First-principles data

When fluorine on the tellurium site (FTe) in CdTe (charge +1, atom: Cd with 3 Te at 2.76 Å, 4.1 Å from the defect) is calculated with r²SCAN ΔSCF (remark: such values missed their lab check, which had only other elements), the binding-energy shift of the Cd 3d photoemission peak from its position in the defect-free material is 0.72 eV, the initial-state component of the cadmium 3d XPS chemical shift, referenced to the defect-free host is 0.63 eV and the final-state contribution to the Cd 3d core-level shift relative to the perfect crystal is 0.09 eV.

We ran r²SCAN ΔSCF on the cadmium–oxygen complex (CdGa–ON) in GaN (charge 0, atom: Cd with 3 N at 2.16 Å and 1 O at 2.28 Å, part of the defect) (remark: such values missed their lab check, which had only other elements) and found that its Cd 3d XPS chemical shift vs. Cd on the Ga site (q = -1) is 0.83 eV, its initial-state contribution to the Cd 3d core-level shift relative to substitutional Cd on the Ga site in charge state -1 is 0.75 eV and its core-hole screening contribution to the Cd 3d binding-energy shift with respect to substitutional Cd_Ga with charge -1 is 0.08 eV.

When the cadmium–tellurium complex (CdGa–TeP) in GaP (charge 0, atom: Cd with 3 P at 2.46 Å and 1 Te at 2.78 Å, part of the defect) is calculated with HSE06 ΔSCF on r²SCAN geometries (remark: such values missed their lab check, which had only other elements; one k-point can split like atoms by about 0.3 eV), the Cd 3d XPS chemical shift vs. Cd on the Ga site (q = -1) is 0.55 eV.

When the cadmium–nitrogen complex (CdIn–NP) in InP (charge -1, atom: Cd with 1 N at 2.30 Å and 3 P at 2.59 Å, part of the defect) is calculated with r²SCAN ΔSCF (remark: such values missed their lab check, which had only other elements; one k-point can split like atoms by about 0.3 eV), the Cd 3d XPS chemical shift vs. Cd on the In site (q = -1) is 0.08 eV, the initial-state contribution to the Cd 3d core-level shift relative to substitutional Cd on the In site in charge state -1 is -0.06 eV and the core-hole screening contribution to the Cd 3d binding-energy shift with respect to substitutional Cd_In with charge -1 is 0.14 eV.